We ran r²SCAN ΔSCF on r²SCAN+rVV10 geometries on a Cl atom (bonded to 3 Ru of the surface; one of 2 alike) of the adsorbed product of the step SiH2Cl* → SiH2* + Cl* (earlier: SiH2Cl2 dissociates at its bond to Cl) on clean (0001) surface of ruthenium (coverage 0.99 per nm²) (remark: not checked against measurements; two H had left the Si atom beforehand, which the equation doesn't show; the product may have lower forms) and found that its BE(Cl 2p3/2) + Φ(adsorbate-free surface) − BE(Cl 2p3/2, Cl bonded to Si in SiH<sub>2</sub>Cl<sub>2</sub> gas) is -2.67 eV, its initial-state contribution to the Cl 2p3/2 core-level shift relative to Cl bonded to Si in gas-phase SiH<sub>2</sub>Cl<sub>2</sub>, with the work function of the adsorbate-free surface added is 0.93 eV and its Cl 2p3/2 core-level shift minus its initial-state part, both relative to Cl bonded to Si in gas-phase SiH<sub>2</sub>Cl<sub>2</sub> and with the adsorbate-free surface work function added is -3.60 eV.